{"formula": "Sr4Ca3Zn2", "sg": "C2/m", "xc": "DFT-PBEsol", "Debye temperature from elastic constants [K]": 125.6}
{"formula": "Al₂GaB₂N₅", "sg": "Imm2", "xc": "PET-MAD-S 1.6 (machine-learned potential)", "Debye temperature from elastic constants [K]": 1023}
{"formula": "Ti₆C₅", "sg": "C2/m", "xc": "DFT-PBEsol", "Debye temperature from elastic constants [K]": 886.0}
{"formula": "HfIr2Ga", "sg": "Fmmm", "xc": "DFT-r2SCAN", "Debye temperature from elastic constants [K]": 323.7}
{"formula": "Ba3Sr3TiO8", "sg": "C2/m", "xc": "rigid-ion Morse (force field)", "Debye temperature from elastic constants [K]": 338.1}
{"formula": "BiAgPd₄Ni₂", "sg": "P4/mmm", "xc": "PET-OMat-S (machine-learned potential)", "Debye temperature from elastic constants [K]": 249.6}
{"formula": "Ag₂Ca₃Ba₂", "sg": "C2/m", "xc": "DFT-PBEsol", "Debye temperature from elastic constants [K]": 147.1}
{"formula": "AgNa₂I₂Cl", "sg": "Immm", "xc": "MACE-MPA-0 (machine-learned potential)", "Debye temperature from elastic constants [K]": 122.2}
{"formula": "PtZr₂Ge₂", "sg": "C2/m", "xc": "DFT-PBEsol", "Debye temperature from elastic constants [K]": 335.4}
{"formula": "Pd₄CuAuPt₂", "sg": "I4/mmm", "xc": "PET-OMAD-S (machine-learned potential)", "Debye temperature from elastic constants [K]": 258.8}
{"formula": "ZrScSr₂O₆", "sg": "P2₁/c", "xc": "DFT-PBEsol", "Debye temperature from elastic constants [K]": 508.9}
{"formula": "ordered SnGe₁.₅Si₀.₅C", "sg": "Pm", "xc": "PET-OMat-S (machine-learned potential)", "Debye temperature from elastic constants [K]": 264.3}